Calculations on RuF4 adsorbed on the Al-terminated RuAl(100) surface pre-covered by 7.4 C nm⁻² (1.07 nm² cell) with optB88-vdW//rev-vdW-DF2 (remark: the same calculation in rev-vdW-DF2 missed its lab check on clean surfaces; the surface itself rearranges; the layer rearranges into a lower form than its reference; the search may have missed a lower arrangement of the layer) yield an adsorption energy (negative if bound) of -8.23 eV and a change in adsorption energy from the clean surface (positive if weaker) of 0.39 eV.